Computed values

1. NiVTi (I4mm): DFT (PBEsol) (ρλ)_avg over directions 8.001 10⁻¹⁶ Ω m², ρλ figure of merit for basal-plane transport 7.788 10⁻¹⁶ Ω m², ρ0 × λ (∥ c) 8.464 10⁻¹⁶ Ω m², Poisson's ratio (Voigt–Reuss–Hill average) 0.379, isotropic aggregate VP 5.912 km/s, aggregate shear-wave velocity VS 2.607 km/s
2. PdRuHf2 (P4/mmm): DFT (PBEsol) (ρλ)_avg over directions 9.136 10⁻¹⁶ Ω m², ρλ figure of merit for basal-plane transport 10.73 10⁻¹⁶ Ω m², ρ0 × λ (∥ c) 7.042 10⁻¹⁶ Ω m², Poisson's ratio (Voigt–Reuss–Hill average) 0.361, isotropic aggregate VP 4.377 km/s, aggregate shear-wave velocity VS 2.043 km/s
3. WPtCu (P-6m2): DFT (PBEsol) (ρλ)_avg over directions 10.83 10⁻¹⁶ Ω m², ρλ figure of merit for basal-plane transport 15.18 10⁻¹⁶ Ω m², ρ0 × λ (∥ c) 6.891 10⁻¹⁶ Ω m², Poisson's ratio (Voigt–Reuss–Hill average) 0.314, isotropic aggregate VP 5.010 km/s, aggregate shear-wave velocity VS 2.610 km/s
4. NiPtLaSi (R3m): DFT (PBEsol) (ρλ)_avg over directions 12.72 10⁻¹⁶ Ω m², ρλ figure of merit for basal-plane transport 9.998 10⁻¹⁶ Ω m², ρ0 × λ (∥ c) 27.93 10⁻¹⁶ Ω m², Poisson's ratio (Voigt–Reuss–Hill average) 0.375, isotropic aggregate VP 4.083 km/s, aggregate shear-wave velocity VS 1.824 km/s